We ran r2SCAN+rVV10 on the band of the antisymmetric C-H stretch of CH2 bonded to two C (one mode per cell) at the reacting site before the step O-H* + O-Ru(EtCp)* → (O)2Ru* + EtCpH (earlier: Ru(EtCp)(dmpd) binds at O-H and loses dmpd as Hdmpd; dmpd = 2,4-dimethylpentadienyl) on amorphous SiO2 with 4.1 OH per nm² (1.5 nm² cell) (remark: one small patch, and a learned potential made the glass) and found that its mean length of the bonds involved in the stretch is 1.095 Å and its Cartesian IFC between the bonded atoms in the bond direction is 29.1 eV/Å².